Calculated properties

With PBEsol ΔSCF on HSE06 geometries, we obtain for a Si atom (bonded to 3 O at 1.61 to 1.81 Å and 1 Si at 2.59 Å; 2.2 Å from the defect's centre; 2.0 Å into the amorphous SiO2 from the interface at the Si face (0001) of 4H-SiC) at an O vacancy with added 2 H (charge +2; 1.2 Å into the amorphous SiO2 from the interface at the Si face (0001) of 4H-SiC) in a stack of 4H-SiC slab with SiO2-covered polar surfaces (remark: atoms' shifts narrowly missed their lab check; one small model of the interface; the passivant doesn't stay bonded at the defect; the frozen core made Si's shifts 12% too large in test molecules; includes this model's interface dipole) a Si 2p core-level shift relative to the mean binding energy inside defect-free 4H-SiC of 2.85 eV, a Si 2p ΔBE (initial-state part, ref. mean BE inside 4H-SiC without the defect) of 2.34 eV and a final-state shift ΔE_final(Si 2p) vs. the mean line inside defect-free 4H-SiC of 0.51 eV.
Calculations on P on Si's site next to interstitial H in HfSiO4 (space group I41/amd) (charge -2, atom: Si with 1 H at 1.55 Å, 4 O at 1.73 to 1.78 Å and 1 P at 2.30 Å, 1.5 Å from the defect) with r2SCAN ΔSCF (remark: such values missed their lab check; the frozen core may make Si's shifts 10 to 20% too large) yield a Si 2p binding energy shift with respect to the pristine bulk of -1.56 eV, a Si 2p BE shift due to initial-state effects, relative to the perfect lattice of -0.98 eV and a screening contribution to the Si 2p binding-energy shift with respect to the pristine crystal of -0.58 eV.
Calculations on a Si atom (bonded to 1 O at 1.64 Å, 1 P at 2.33 Å and 2 Si at 2.33 to 2.35 Å; bonded to the added P; 0.7 Å into the Si0.75Ge0.25 from the Si0.75Ge0.25/SiO2 interface at the channel's lower face) at a Si dangling bond (backed by two Ge and one Si) with P in place of the Si (charge 0; 0.5 Å into the Si0.75Ge0.25 from the Si0.75Ge0.25/SiO2 interface at the channel's lower face) in a stack of HfO2/SiO2 bilayer on (001)-oriented Si0.75Ge0.25 epitaxially strained to the Si lattice with PBEsol ΔSCF on HSE06 geometries (remark: atoms' shifts narrowly missed their lab check; one small model of the interface; the alloy is an ordered stand-in; the frozen core made Si's shifts 12% too large in test molecules) yield a Si 2p core-level shift (CLS) from the mean binding energy inside the Si0.75Ge0.25 in the absence of the defect of 0.97 eV, a Si 2p binding energy shift due to initial-state effects, relative to the line averaged over the Si0.75Ge0.25 interior before the defect is introduced of 0.60 eV and a core-hole screening term in the silicon 2p photoemission shift from the mean line inside the Si0.75Ge0.25 before the defect is introduced of 0.37 eV.
Calculations on a Si atom (bonded to 1 H at 1.70 Å, 3 Si at 2.32 to 2.33 Å and 1 Ge at 2.56 Å; bonded to the added H; 7.7 Å into the Si0.75Ge0.25 from the interface) at interstitial H (charge -1; 8.7 Å into the Si0.75Ge0.25 from the interface) in a stack of SiO2 on Si0.75Ge0.25(001) pseudomorphic to Si with r2SCAN ΔSCF on HSE06 geometries (remark: atoms' shifts narrowly missed their lab check; one small model of the interface; the alloy is an ordered stand-in; the frozen core made Si's shifts 12% too large in test molecules) yield a Si 2p core-level shift (CLS) from the mean binding energy inside the Si0.75Ge0.25 in the absence of the defect of -0.49 eV.